formula & case & functional & remark & change in apparent activation energy relative to the clean surface, both measured from the gas phase [eV] \\
\hline
reaction Mo(N(CH3)2)4* + H* → Mo(N(CH3)2)3* + HN(CH3)2* on Mo(321) precovered with 10.8 H per nm² & A = 1.67 nm² & r²SCAN+rVV10//rev-vdW-DF2 & the same calculation in rev-vdW-DF2 missed its lab check on clean surfaces' barriers; the clean surface was searched harder than the layer; only an estimate, as no saddle converged; the clean surface's cell may differ in width; the clean surface's value is doubtful & 2.00 \\
reaction CH3OH* → CH3* + OH* on Ru(10-15) precovered with 1.2 dmpd per nm² & 1.69 nm² cell, dmpd: 2,4-dimethylpentadienyl & r²SCAN+rVV10//rev-vdW-DF2 & the same calculation in rev-vdW-DF2 missed its lab check on clean surfaces' barriers; the clean surface was searched harder than the layer; the clean surface's cell may differ in width & 0.36 \\
the reaction Ir(C2H4)2(acac)* + O* → Ir(CH3C(O)CC(CH3)O)(C2H4)2* + OH* on Ir(211) precovered with 7.7 O per nm² & 1.82 nm² cell, acac: acetylacetonate & RPBE//rev-vdW-DF2 & the barrier may be too high, as the path starts above the reactants' lowest state; the clean surface's cell may differ in width; it binds differently on the clean surface & 4.10 \\
reaction Rh(acac)(cod)* → Rh(acac)* + cod* on Rh(211) precovered with 7.9 O per nm² & 1.78 nm² cell, acac: acetylacetonate, cod: 1,5-cyclooctadiene & RPBE//rev-vdW-DF2 & the surface itself rearranges; the clean surface was searched harder than the layer; DFT didn't follow the whole path; it binds differently on the clean surface & 1.69 \\